First-principles data

an O vacancy in amorphous InGaZnO4 (cooled at 270 K/ps) (168-atom sample no. 8) was studied in DD-PBE0 + transition-state theory with r2SCAN prefactors (remark: a learned potential made the glass; not checked against measurements; corrected for the glass's own relaxation), where its log10 of the defect diffusion coefficient in cm²/s for charge state +2 at 100 °C equals -17.3, its log10 of the defect diffusion coefficient in cm²/s for charge state +2 at 200 °C equals -14.0, its log10 of the defect diffusion coefficient in cm²/s for charge state +2 at 300 °C equals -11.9 and its log10 of the defect diffusion coefficient in cm²/s for charge state +2 at 400 °C equals -10.5.